Computed values

hexagonal boron nitride, As-for-B substitution (AsB); r2SCAN+rVV10; unpaired electron number in the q = +2 state: 0.0; unpaired electron number in the q = +1 state: 1; unpaired electron number in the q = 0 state: 0.0; unpaired electron number in the q = -2 state: 0.0; m$_{loc}$(As), q = +1, PAW-sphere projection: 0.22 μ_B
Cu2O (space group Pn-3m), interstitial H; r²SCAN; unpaired electron number in the q = +1 state: 0.0; unpaired electron number in the q = 0 state: 1; unpaired electron number in the q = -1 state: 0.0; m$_{loc}$(H), q = 0, PAW-sphere projection: 0.07 μ_B
rhombohedral antimony telluride (space group No. 166), C-for-Sb substitution (CSb); r2SCAN+rVV10; unpaired electron number in the q = +1 state: 0.0; unpaired electron number in the q = 0 state: 1; unpaired electron number in the q = -1 state: 0.0; m$_{loc}$(C), q = 0, PAW-sphere projection: 0.16 μ_B
monoclinic HfO2 (space group P21/c), La on Hf's site; r²SCAN; unpaired electron number in the q = +1 state: 0.0; unpaired electron number in the q = 0 state: 1; unpaired electron number in the q = -1 state: 0.0
α-silicon nitride (space group No. 159), Zn interstitial (Zn$_{i}$); r²SCAN (remark: the spin is unsure; a lower state may be missing; the guest may have taken a host atom's site); unpaired electron number in the q = -3 state: 1; unpaired electron number in the q = -4 state: 0.0; m$_{loc}$(Zn), q = -3, PAW-sphere projection: 0.02 μ_B
greenockite (cadmium sulfide), N-for-S substitution (NS); r2SCAN+rVV10 (remark: the spin is unsure); unpaired electron number in the q = +3 state: 2; unpaired electron number in the q = +2 state: 1; unpaired electron number in the q = +1 state: 0.0; unpaired electron number in the q = 0 state: 1; unpaired electron number in the q = -1 state: 0.0
zinc-blende GaAs (space group F-43m), Nb on Ga's site; r²SCAN (remark: the spin is unsure); unpaired electron number in the q = +1 state: 1; unpaired electron number in the q = 0 state: 2; m$_{loc}$(Nb), q = +1, PAW-sphere projection: 0.73 μ_B; m$_{loc}$(Nb), q = 0, PAW-sphere projection: 1.32 μ_B
orthorhombic ordered Hf$_{0.5}$Zr$_{0.5}$O$_{2}$ (space group No. 65), Mg-for-Hf substitution (MgHf); r²SCAN; unpaired electron number in the q = 0 state: 0.0; unpaired electron number in the q = -1 state: 1; unpaired electron number in the q = -2 state: 0.0
wurtzite AlN (space group P63mc), Pb on Al's site; r²SCAN; unpaired electron number in the q = +1 state: 0.0; unpaired electron number in the q = 0 state: 1; unpaired electron number in the q = -1 state: 0.0; m$_{loc}$(Pb), q = 0, PAW-sphere projection: 0.15 μ_B
ZrSiO4 (space group I41/amd), As on Zr's site; r²SCAN; unpaired electron number in the q = +1 state: 0.0; unpaired electron number in the q = 0 state: 1; unpaired electron number in the q = -1 state: 0.0
beta-gallium oxide, N interstitial (N$_{i}$); r²SCAN (remark: the spin is unsure; a lower state may be missing); unpaired electron number in the q = +3 state: 0.0; unpaired electron number in the q = +2 state: 1; unpaired electron number in the q = +1 state: 2; unpaired electron number in the q = 0 state: 1; unpaired electron number in the q = -1 state: 0.0; m$_{loc}$(N), q = +2, PAW-sphere projection: 0.42 μ_B
monoclinic YAl$_{3}$N$_{4}$ (space group No. 8), As-for-Al substitution (AsAl), alloy with ordered site occupancy, 2a crystallographic site with 4 adjacent nitrogen atoms, 1.96 Å away on average; r²SCAN; unpaired electron number in the q = +2 state: 0.0; unpaired electron number in the q = 0 state: 0.0; unpaired electron number in the q = -2 state: 0.0; unpaired electron number in the q = -3 state: 1; m$_{loc}$(As), q = -3, PAW-sphere projection: 0.27 μ_B
2H-tungsten diselenide, Cl-for-Se substitution (ClSe); r2SCAN+rVV10; unpaired electron number in the q = +1 state: 0.0; unpaired electron number in the q = 0 state: 1
hexagonal cadmium selenide, W interstitial (W$_{i}$); r2SCAN+rVV10 (remark: the spin is unsure; a lower state may be missing); unpaired electron number in the q = +3 state: 3; unpaired electron number in the q = +2 state: 2; m$_{loc}$(W), q = +3, PAW-sphere projection: 2.54 μ_B; m$_{loc}$(W), q = +2, PAW-sphere projection: 1.84 μ_B
monoclinic ordered In$_{0.125}$Al$_{0.875}$N (space group No. 8), Hf-for-In substitution (HfIn), ordered alloy; r²SCAN; unpaired electron number in the q = +1 state: 0.0; unpaired electron number in the q = 0 state: 1
2H-MoSe2 (space group P63/mmc), Ti on Mo's site; r2SCAN+rVV10 (remark: the spin is unsure); unpaired electron number in the q = -1 state: 1; unpaired electron number in the q = -2 state: 0.0; m$_{loc}$(Ti), q = -1, PAW-sphere projection: 0.12 μ_B
gallium phosphide (GaP), C-for-Ga substitution (CGa); r²SCAN; unpaired electron number in the q = +1 state: 0.0; unpaired electron number in the q = 0 state: 1; unpaired electron number in the q = -1 state: 0.0; unpaired electron number in the q = -2 state: 1; m$_{loc}$(C), q = 0, PAW-sphere projection: 0.31 μ_B; m$_{loc}$(C), q = -2, PAW-sphere projection: 0.13 μ_B
cubic yttrium oxide (space group No. 206), Pt-for-Y substitution (PtY), substitutional on Wyckoff letter d (multiplicity 24), surrounded by 6 oxygen atoms averaging 2.28 Å away; r²SCAN (remark: the spin is unsure); unpaired electron number in the q = +3 state: 2; unpaired electron number in the q = +2 state: 1; unpaired electron number in the q = +1 state: 0.0; unpaired electron number in the q = 0 state: 1; unpaired electron number in the q = -1 state: 0.0; unpaired electron number in the q = -3 state: 0.0
ZnTe (space group F-43m), C on Zn's site; r2SCAN+rVV10 (remark: the spin is unsure); unpaired electron number in the q = +2 state: 0.0; unpaired electron number in the q = +1 state: 1; unpaired electron number in the q = 0 state: 0.0; unpaired electron number in the q = -2 state: 2; unpaired electron number in the q = -3 state: 1; m$_{loc}$(C), q = +1, PAW-sphere projection: 0.14 μ_B
magnesium oxide (MgO), Hf-for-Mg substitution (HfMg); r²SCAN (remark: the spin is unsure); unpaired electron number in the q = +2 state: 0.0; unpaired electron number in the q = +1 state: 1; unpaired electron number in the q = 0 state: 2; m$_{loc}$(Hf), q = +1, PAW-sphere projection: 0.68 μ_B; m$_{loc}$(Hf), q = 0, PAW-sphere projection: 1.16 μ_B
silicon (Si), Cu at a substitutional site (CuSi); r²SCAN (remark: the spin is unsure); unpaired electron number in the q = 0 state: 1; unpaired electron number in the q = -1 state: 0.0; unpaired electron number in the q = -2 state: 1; m$_{loc}$(Cu), q = 0, PAW-sphere projection: 0.15 μ_B; m$_{loc}$(Cu), q = -2, PAW-sphere projection: 0.14 μ_B
rhombohedral yttrium oxyfluoride, B-for-O substitution (BO); r²SCAN (remark: a lower state may be missing; the spin is unsure); unpaired electron number in the q = +5 state: 0.0
cubic diamond (carbon), In at a substitutional site (InC); r²SCAN (remark: the spin is unsure); unpaired electron number in the q = +1 state: 2; unpaired electron number in the q = 0 state: 1; unpaired electron number in the q = -1 state: 0.0; m$_{loc}$(In), q = +1, PAW-sphere projection: 0.32 μ_B; m$_{loc}$(In), q = 0, PAW-sphere projection: 0.16 μ_B
LiNbO3-type lithium tantalate, Ru-for-Ta substitution (RuTa); r²SCAN (remark: the spin is unsure); unpaired electron number in the q = -3 state: 0.0; m$_{loc}$(Ru), q = +2, PAW-sphere projection: 0.68 μ_B; m$_{loc}$(Ru), q = +1, PAW-sphere projection: 1.34 μ_B; m$_{loc}$(Ru), q = 0, PAW-sphere projection: 2.03 μ_B; m$_{loc}$(Ru), q = -1, PAW-sphere projection: 1.51 μ_B; m$_{loc}$(Ru), q = -2, PAW-sphere projection: 0.83 μ_B